Within PBE0-D3(BJ)/SMD//B3LYP-D4, the two-HF pathway for Si–N cleavage of the silicon nitride model cluster Si(NHSiH3)(OH)2-NHSiH3 in water (explicit solvation by 3 extra waters, 1 molar etchant in preassociated form, associative channel) (remark: this method missed its lab check) is found to have a Gibbs energy of the reactant complex relative to the separated reactants (25 °C) of 11.5 kJ/mol, a Gibbs energy of the first transition state relative to the separated reactants (Si-F forms, 25 °C) of 49.1 kJ/mol, a Gibbs energy of the first intermediate relative to the separated reactants (adduct, 25 °C) of -0.7 kJ/mol, a Gibbs energy of the second intermediate relative to the separated reactants (adduct, 25 °C) of -1.8 kJ/mol, a Gibbs energy of the second transition state relative to the separated reactants (Si-N breaks, 25 °C) of 4.7 kJ/mol and a Gibbs energy of the product complex relative to the separated reactants (25 °C) of -41.0 kJ/mol.